B3LYP-D4/C-PCM gives the first intermediate in the aqueous cleavage of the Si-O bond of Si(OH)2-O in the ring Si(OH)2O(SiH2O)4 (a cluster model of SiO2) by H3PO4 (3 further explicit waters, etchant at 1 mol/L, associative path; at this point: adduct) a Si-O distance (bond to the leaving group) of 1.731 Å.
B3LYP-D4/C-PCM predicts that the second transition state for Si–O bond cleavage by aqueous F⁻ in the SiO2 cluster model Si(OH)F2-OSi(OH)3 (3 further explicit waters, etchant at 1 mol/L, associative path; at this point: Si-O forms) has a Si-O distance (bond to the leaving group) of 1.697 Å, a magnitude of the imaginary frequency of 73 cm-1, a Si-O distance (forming bond) of 2.987 Å and an angle between the forming bond and the bond to the leaving group of 83 degrees.